PET-MAD-S 1.6 (machine-learned potential) gives a neutral S-on-W antisite in NbWS3Se (P3m1) (24-atom cell, from the pure elements) (remark: doubtful: it includes the strain energy of another functional's geometry) a defect formation energy of 5.77 eV. HSE06 predicts that Al-site Ge (site 1 of 3) in Al3B5N8 (Cm, #8) (1/6 substitution) has a theoretical widest gap near the Fermi level of 2.122 eV, a theoretical gap between filled and empty levels of 1.040 eV, a net spin moment of the cell of 1 μB and a largest spin moment on one atom of 0.192 μB.